First-principles data

When Al on Si's site next to interstitial Fe in diamond cubic Si (Fd-3m) (charge +1, spin 2, about Cs symmetry, nucleus: Si with 4 Si at 2.36 to 2.41 Å and 1 Fe at 2.73 Å, 2.73 Å from the atom with the most spin) is calculated with DD-PBE0 on HSE06 geometries (remark: the isotropic part lacks core polarization), the isotropic ²⁹Si hyperfine coupling a is -5.10 MHz and the axial ²⁹Si hyperfine coupling b (A∥ = a + 2b) is -1.39 MHz. When V₃CP (Cmcm) (r2SCAN structure, axes a < c < b) is calculated with DFT-PBEsol, the product ρλ of resistivity and mean free path (constant mean free path, along a) is 10.1 ×10⁻¹⁶ Ω m², the product ρλ of resistivity and mean free path (constant mean free path, along b) is 20.1 ×10⁻¹⁶ Ω m², the product ρλ of resistivity and mean free path (constant mean free path, along c) is 8.45 ×10⁻¹⁶ Ω m² and the product ρλ of resistivity and mean free path (constant mean free path, from the conductivity's mean over directions) is 11.2 ×10⁻¹⁶ Ω m². We ran HSE06 on r2SCAN+rVV10 geometries on La-substituted wurtzite GaN (33.3% cation-site substitution) ((0001) film at +2% biaxial strain, one quasi-random Ga32La16N48 cell) (remark: this method missed its lab check) and found that its computed band gap (counting any defect levels) is 2.25 eV. We ran a collision-limit estimate on ωB97M(2)//PBE0-D3(BJ) on the gas-phase reaction GaCl2(NH2) → GaCl(NH2) + Cl (remark: not checked against measurements) and found that its log10 of an upper bound on the high-pressure rate constant in s⁻¹ (200 °C) is -29.6, its log10 of an upper bound on the high-pressure rate constant in s⁻¹ (300 °C) is -21.4 and its log10 of an upper bound on the high-pressure rate constant in s⁻¹ (400 °C) is -15.7. We ran RPBE on the antiphase boundary on (1 1 0) with displacement vector 1/2[1 -1 0] in L12 Al3Sc (remark: not checked against measurements) and found that its antiphase boundary energy is 0.528 J/m². We ran ωB97M-V/SMD//B3LYP-D4 on the aqueous GeHF₂-SiH₃ + HF₂⁻ reaction (Ge–Si cleavage, SiGe cluster model) (3 further explicit waters, etchant at 1 mol/L, associative path) (remark: this method missed its lab check) and found that its Gibbs energy of the reactant complex relative to the separated reactants (25 °C) is 20.2 kJ/mol, its Gibbs energy of the first intermediate relative to the separated reactants (adduct, 25 °C) is 8.1 kJ/mol, its Gibbs energy of the second transition state relative to the separated reactants (Ge-F forms and 2 H transfers, 25 °C) is 74.4 kJ/mol, its Gibbs energy of the second intermediate relative to the separated reactants (adduct, 25 °C) is 57.6 kJ/mol, its Gibbs energy of the third transition state relative to the separated reactants (Ge-Si breaks and H transfer, 25 °C) is 148.2 kJ/mol and its Gibbs energy of the product complex relative to the separated reactants (25 °C) is -22.0 kJ/mol. When a shorted capacitor of monoclinic (P21/c) HfO2 (001) between Ti-ended TiN(111) electrodes (8 cation planes thick, clamped to the polar phase's lattice, twofold axis a along the polar phase's long axis, rock-salt TiN strained to fit the film, abrupt single-domain model) is calculated with PBEsol on r2SCAN+rVV10 geometries (remark: not checked against measurements), the energy relative to the same capacitor with a polar film is -15 meV per formula unit and the part of the energy relative to the polar capacitor that comes from the two interfaces and the field is 0.37 J/m². We ran CCSD(T)//ωB97X-D3(BJ) on the gas-phase diatomic NbH dissociating to Nb + H (remark: not checked against measurements) and found that its bond dissociation energy at 0 K is 2.69 eV. When the etch step (*C)3SiH + CF3(g) → (*C)3Si• + CHF3(g) (CF3• taking H) on 4H-SiC(0001):H (1 H per top Si) (0.98 nm² cell) is calculated with HSE06-D3(BJ)//r2SCAN+rVV10 (remark: on the hexagonally stacked one of this polytype's two terraces), the lowest unoccupied level of the slab (after the step, with any gaseous product gone, relative to vacuum) is -3.42 eV. When monolayer WSe₂ with an adsorbed Fe_3 cluster (unreacted with the surface) is calculated with r2SCAN+rVV10 (remark: this method missed its lab check; the flat form isn't level), the energy of the heaped or upright form less the flat-lying form is -0.07 eV. We ran r2SCAN+rVV10 on polar orthorhombic (Pca21) Hf0.5Zr0.5O2 with Gd on 12.5% of the cation sites and compensating vacancies on 3.12% of the O sites ((001) film at +2% biaxial strain, one quasi-random Hf14Zr14Gd4O62 cell) and found that its mean Born effective charge of Gd is 4.00 e, its mean Born effective charge of Hf is 5.16 e, its mean Born effective charge of Zr is 5.27 e and its mean Born effective charge of O is -2.61 e. When an In atom (bonded to 5 O at 2.05 to 2.28 Å) in amorphous In-Ga-Zn oxide (In:Ga:Zn = 2:3:1) (defect-free, quenched sample 2) is calculated with LAK on r2SCAN geometries (remark: such values missed their lab check, which had only other elements; a learned potential made the glass), the quadrupole coupling C_Q of ¹¹⁵In is -203 MHz. When atomic N on the Al-terminated θ-CuAl2(001) surface (the most weakly bound atom of an adsorbed layer of 9.6 N atoms/nm² (7 per cell), with the others left on the surface, most stable site) is calculated with rev-vdW-DF2 (remark: the layer reconstructs the surface, and other reconstructions may be lower; metastable, as a structure with another adatom moved lies lower), the vibrational frequency of N in the fixed host (lowest of three modes) is 389 cm⁻¹, the vibrational frequency of N in the fixed host (middle of three modes) is 453 cm⁻¹ and the vibrational frequency of N in the fixed host (highest of three modes) is 626 cm⁻¹. We ran scalar-relativistic PBE0 on a pair of neutral Mo and Hf atoms in vacuum (lowest electronic state found, classical scattering by the repulsive part of the potential, by centre-of-mass energy) (remark: not checked against measurements) and found that its momentum-transfer cross section (at 100 eV) is 4.64 Å², its momentum-transfer cross section (at 300 eV) is 3.14 Å², its momentum-transfer cross section (at 1000 eV) is 1.86 Å² and its momentum-transfer cross section (at 3000 eV) is 1.05 Å². We ran HSE06 on r2SCAN+rVV10 geometries on a free-standing (112) slab of tetragonal (P42/nmc) HfO₂ with 8 cation layers (indexed on a 3.6 × 3.6 × 5.2 Å cell, at -3% biaxial strain, bare) (remark: not checked against measurements; it may have no barrier to the lower form; only metastable) and found that its surface energy (mean of both faces, relative to the equally strained crystal) is 1.54 J/m², its energy relative to the bulk monoclinic (P21/c) phase without strain is 630.1 meV per cation and its magnitude of the difference between its faces' vacuum levels is 0.00 eV. We ran r2SCAN-D4//ωB97X-D3(BJ) on the gas-phase dipolar dissociation e⁻ + FeI(CO)₄ → FeI(CO)₃⁻ + CO⁺ + e⁻ (remark: not checked against measurements; the double hybrid and the other functionals disagree; a ground state's spin is unsure) and found that its thermochemical threshold energy at 0 K is 12.25 eV. We ran DFT-r2SCAN on beryllium at the gallium position next to a hydrogen interstitial defect (Be_Ga–Hᵢ) in GaAs (charge 0, C3v symmetry, atom: the defect's H, with 1 As and 1 Be as neighbours) and found that its on-site force constant (stiffest axis, with all other atoms held) is 16.2 eV/Å², its on-site force constant (middle axis, with all other atoms held) is 0.50 eV/Å², its on-site force constant (softest axis, with all other atoms held) is 0.49 eV/Å² and its harmonic zero-point energy with H less that with D is 51 meV. We ran PBE0-D3(BJ)//ωB97X-D3(BJ) on the gas-phase dissociative ionization e⁻ + FeCpCl(CO)2 → FeCp(CO)2 + Cl⁺ + 2 e⁻ (remark: not checked against measurements) and found that its thermochemical threshold energy at 0 K is 15.84 eV. When CH₃C(CH)OH* on Si-terminated NiSi₂(111) is calculated with optB88-vdW//rev-vdW-DF2 (remark: the same calculation in rev-vdW-DF2 missed its lab check), the formation energy (against CH4(g), H2O(g) and H2(g)) is 2.62 eV. When fluorine incorporated in place of oxygen in an amorphous Ga-Zn-O network (Ga-to-Zn ratio of 1 to 5) (at an O site originally bonded to Ga at 1.82 Å, Ga at 1.84 Å, Zn at 1.98 Å) is calculated with HISS (remark: a learned potential made the glass; not checked against measurements; one site in one model; the ion has left its site, so it's more like an interstitial near a neutral vacancy), the transition level below conduction band (+1/-1) is 0.10 eV. When the reaction 1/4 CoSi(s) + SiHCl3(g) → 1/4 CoSi2(s) + 3/4 SiCl4(g) + 1/2 H2(g) is calculated with optB88-vdW//rev-vdW-DF2 (remark: not checked against measurements), the electronic reaction energy is -0.03 eV, the reaction free energy with each gas at 1 bar (200 °C) is -0.10 eV, the reaction free energy with each gas at 1 bar (300 °C) is -0.11 eV and the reaction free energy with each gas at 1 bar (400 °C) is -0.12 eV. We ran DFT-r2SCAN on a suspended (101̄0)-oriented film, 0.7 nm in thickness, of Ru (P6₃/mmc) (6 atomic layers, both faces Ru-terminated and cut 0.78 Å above the next layer, with 8.7 O atoms/nm² adsorbed in an ordered layer on the top face) (remark: magnetic here, unlike the bulk, perhaps spuriously) and found that its relaxed interlayer spacing (layers 1 and 2 from the top) is 0.722 Å, its relaxed interlayer spacing (layers 2 and 3 from the top) is 1.621 Å and its relaxed interlayer spacing (layers 3 and 4 from the top) is 0.711 Å. We ran DFT-PBEsol on lithium- and hafnium-codoped wurtzite AlN, with 4.17% and 8.33% of cation sites occupied, respectively (stress-free, one quasi-random Al42Hf4Li2N48 cell) (remark: the same calculation in r2SCAN+rVV10 missed its lab check) and found that its optical permittivity perpendicular to c is 4.87 and its optical permittivity along c is 5.14. We ran r2SCAN+rVV10//rev-vdW-DF2 on the reaction Ti(CH3CH(CH3)O)3(NH2)* → Ti(CH3CH(CH3)O)3(NH)* + H* on N/Ti-terminated TiN(100) (remark: this method puts whole depositions too far uphill) and found that its reaction energy (each species adsorbed separately) is 0.77 eV. We ran ωB97M-V/SMD//B3LYP-D4 on the second transition state in the aqueous cleavage of the Si-C bond of Si(OH)3-CH2SiH3 (a cluster model of SiC or SiCO) by OH⁻ (2 further explicit waters, etchant at 1 mol/L, associative path; at this point: Si-C breaks and H transfer) and found that its Si-C Wiberg bond order (bond to the leaving group) is 0.17, its intrinsic atomic orbital charge on the central Si is 1.89 e and its intrinsic atomic orbital charge on the leaving C is -1.25 e. We ran DFT-PBEsol on P in place of Ni at the NiAl(110) / 3C-SiC(111) (Si-terminated) coincidence interface (one solute atom per 1.16 nm², matched at 10:14 surface cells, rotated by 10.9°, SiC strained by 1.4% and -0.6%) (remark: the same calculation in r2SCAN missed its lab check; an idealized interface, with no sites tried inside the SiC; includes a transfer of charge that parted faces wouldn't have) and found that its Rice-Wang change in the work of separation per solute atom (negative if embrittling) (solute on the SiC fracture surface) is -1.91 eV. We ran DD-r2SCAN on Bi on In's site in bixbyite In2O3 (Ia-3) (on the In site with 6 O neighbours at a mean 2.19 Å, net spin 1 μB at charge +1 and 0 μB at charge 0) (remark: such values missed their lab check) and found that its relaxation energy (charge +1, from the geometry of charge 0) is 0.81 eV, its Huang Rhys factor (charge +1, from the geometry of charge 0) is 15, its effective phonon energy (charge +1, along the +1/0 configuration coordinate) is 50 meV, its relaxation energy (charge 0, from the geometry of charge +1) is 0.81 eV, its Huang Rhys factor (charge 0, from the geometry of charge +1) is 15 and its effective phonon energy (charge 0, along the +1/0 configuration coordinate) is 49 meV. When the gas-phase dissociative ionization e⁻ + CuCp(py) → CuCp + pyridine⁺ + 2 e⁻ (py: pyridine) is calculated with r2SCAN-D4//ωB97X-D3(BJ) (remark: not checked against measurements), the thermochemical threshold energy at 0 K is 10.78 eV. When a C atom (in C14H17Ru; bonded to 3 H and C) of the adsorbed product of the step Ru(EtCp)2 → C14H17Ru* + H* (Ru(EtCp)2 dissociates at a C-H bond of an ethyl's CH3) on bare Ir(111) surface (coverage 0.98 per nm²) is calculated with RPBE ΔSCF on r2SCAN+rVV10 geometries (remark: its lab check passed, but had no case like this; the product may have lower forms), the core-level C 1s binding energy (from the Fermi level, calibrated to one measured line) is 284.57 eV. When the (10-11) surface of VSi2 (P6222) (outer planes as cut: V/VSi/Si/Si2 at depths of 0.0/0.6/1.1/1.7 Å) is calculated with RPBE//rev-vdW-DF2 (remark: not checked against measurements), the surface energy (at mid-range chemical potentials) is 2.58 J/m². When gaseous MoCp(CO)3⁺ (singlet, cation of: tricarbonyl(cyclopentadienyl)molybdenum) is calculated with ωB97M-V//ωB97X-D3(BJ), the electronic energy of the triplet relative to the singlet is 0.15 eV. We ran r2SCAN+rVV10 on a free-standing (011) film of 8 cation layers cut from polar orthorhombic (Pca21) Hf0.5Zr0.5O2 (polar axis c, Hf and Zr in alternate planes, at -3% biaxial strain, with 1 × (OH⁻ added on the positive face and H⁺ added on the negative face) per 35 Å² cell) (remark: not checked against measurements) and found that its mean cation Bader charge in cation layer 7 (counted from the polarization's positive face) is 2.67 e and its mean cation Bader charge in cation layer 8 (counted from the polarization's positive face) is 2.63 e.